First-principles data

| Crystal | Space group | Functional | Remark | Result |
|---|---|---|---|---|
| Ag₃Au₃TaNbS₈ | C222 | r²SCAN+D3(BJ) | - | hole conductivity effective mass (directional harmonic mean) 0.606 m0; highest phonon frequency at q = 0 for the cell used in the calculation 386.1 cm⁻¹; formation energy referenced to the P4̄m2 phases of Ag₆TaNbS₈ and Au₆TaNbS₈ 1.88 meV per atom |
| Pb₃Hg₃SeTe₅ | Pmm2 | PBEsol | - | hole conductivity effective mass (directional harmonic mean) 0.415 m0 |
| ZnPSe₃ | R3̄ | PBEsol+D3(BJ) | - | hole conductivity effective mass (directional harmonic mean) 0.612 m0 |
| K₂Mg₃GeP₄ | C222 | EV93 | doubtful | hole conductivity effective mass (directional harmonic mean) 0.861 m0 |
| HgGa₂Se₂ | R3̄m | mBEEF | doubtful | hole conductivity effective mass (directional harmonic mean) 1.049 m0 |
| HPbSeCl | C2/m | r²SCAN+rVV10 | - | hole conductivity effective mass (directional harmonic mean) 0.713 m0; highest phonon frequency at q = 0 for the cell used in the calculation 2386 cm⁻¹ |
| RbAlC₂O₆ | R3̄ | mBEEF | doubtful | hole conductivity effective mass (directional harmonic mean) 4.950 m0 |
| Cs2SrMnBr6 | Fm-3m | PBEsol | - | hole conductivity effective mass (directional harmonic mean) 0.915 m0; G_VRH 10.70 GPa; Hill Young's modulus EH 28.03 GPa; elastic tensor component C11 47.85 GPa; elastic tensor component C12 12.77 GPa; elastic tensor component C44 7.60 GPa |
| Cs2KNaOAt2 | Immm | HSE06 | doubtful | hole conductivity effective mass (directional harmonic mean) 3.642 m0 |
| SnZnTe2 | P3m1 | MVS | - | hole conductivity effective mass (directional harmonic mean) 0.311 m0 |
| RbBeSb | P6̄m2 | mTASK | doubtful | hole conductivity effective mass (directional harmonic mean) 0.283 m0 |
| Rb2Li2SnO4 | C2/m | LDA | - | hole conductivity effective mass (directional harmonic mean) 1.947 m0 |